Crystal  Space group  Method  Result
MnZrO₃  R3c  r²SCAN+U shifted to the HSE06 gap  static refractive index n(0) 2.06; optical permittivity ε_opt 4.25; index of refraction n for 589 nm light 2.11; long-wavelength birefringence 0.048; birefringence Δn at 589 nm 0.051; constringence 31
Cs₂HgBr₂F₂  I4/mmm  r²SCAN+rVV10 shifted to the HSE06 gap  static refractive index n(0) 1.77; optical permittivity ε_opt 3.14; index of refraction n for 589 nm light 1.81; long-wavelength birefringence 0.166; birefringence Δn at 589 nm 0.189; constringence 28
CaHf2TeO8  Cmmm  r²SCAN shifted to the HSE06 gap  static refractive index n(0) 1.94; optical permittivity ε_opt 3.75; index of refraction n for 589 nm light 1.97; long-wavelength birefringence 0.092; birefringence Δn at 589 nm 0.095; constringence 43
SrAcCuO4  Cmcm  r²SCAN shifted to the HSE06 gap  static refractive index n(0) 2.69; optical permittivity ε_opt 7.24; index of refraction n for 589 nm light 3.88; long-wavelength birefringence 0.326; birefringence Δn at 589 nm 1.591; direct absorption edge (α = 1 μm⁻¹) 1.95 eV
Ca2CdSnCl8  P2/m  r²SCAN+rVV10 shifted to the HSE06 gap  static refractive index n(0) 1.85; optical permittivity ε_opt 3.43; index of refraction n for 589 nm light 1.90; long-wavelength birefringence 0.054; birefringence Δn at 589 nm 0.057; constringence 24
C10H12Br6N4O  Fdd2  r²SCAN+rVV10 shifted to the HSE06 gap  static refractive index n(0) 1.81; optical permittivity ε_opt 3.28; index of refraction n for 589 nm light 1.86; long-wavelength birefringence 0.261; birefringence Δn at 589 nm 0.294; constringence 25
C₁₃H₅F₅O₂  P2₁  r²SCAN+rVV10 shifted to the HSE06 gap  static refractive index n(0) 1.94; optical permittivity ε_opt 3.77; index of refraction n for 589 nm light 2.19; long-wavelength birefringence 0.053; birefringence Δn at 589 nm 0.291; constringence 2.9
Na₃YBi₂S₆  C2/m  r²SCAN shifted to the HSE06 gap with spin–orbit coupling  static refractive index n(0) 2.73; optical permittivity ε_opt 7.43; index of refraction n for 589 nm light 3.14; long-wavelength birefringence 0.250; birefringence Δn at 589 nm 0.430; direct absorption edge (α = 1 μm⁻¹) 2.41 eV